First-principles data

- La2Hf2O5S2 (I4/mmm), temperature: 300, mass of: Hf, mass: 91.2: Boltzmann equation in r²SCAN, with Hf's mass set to 91.2 average lattice thermal conductivity at 300 K (BTE, r2SCAN) with the atomic mass of one element changed 8.85 W/(m·K), maximum directional κL at 300 K from the r2SCAN phonon Boltzmann transport equation with one element's mass modified 10.81 W/(m·K), lattice thermal conductivity along the least conductive direction at 300 K (BTE, r2SCAN, one element's atomic mass modified) 4.94 W/(m·K), lattice thermal conductivity anisotropy κ_max/κ_min at 300 K with one element's mass changed (BTE, r2SCAN) 2.19, direction-averaged κL at 300 K without isotope scattering (r2SCAN phonon BTE, modified atomic mass for one element) 8.87 W/(m·K), average frequency-normalised phonon broadening at 300 K from Boltzmann transport in r2SCAN with a modified mass for one element 1.80 %
- KGaSe2 (I-4m2): r²SCAN with independent particles and HSE06's gap, where absorption reaches 1 per μm (remark: by direct transitions alone, 0.39 eV above the indirect gap) photon energy at which the absorption coefficient reaches 1 μm⁻¹ 2.50 eV
- In3Ga4 (Pbcm): DFT-r2SCAN net magnetization 0.0 Bohr magnetons per atom
- Th2CN (R-3m), spin-orbit: if heavy: the Boltzmann equation for a metal (on r²SCAN's electron-phonon coupling, with PBEsol's spin-orbit correction) phonon contribution to the electrical resistivity at 300 K 39.74 μΩ·cm, r2SCAN electron-phonon resistivity at 300 K in the lowest-resistivity direction, including any SOC correction 34.71 μΩ·cm, maximum-to-minimum directional resistivity ratio from r2SCAN with any spin-orbit coupling correction 1.23, r2SCAN electron mean free path at 300 K, including any spin-orbit correction 3.6 nm, Drude momentum relaxation time of electrons at 300 K in r2SCAN, with any spin-orbit coupling correction included 5.0 fs, electrical resistivity of a square nanowire 8 nm wide at 300 K (r2SCAN, with any SOC correction) 51.0 μΩ·cm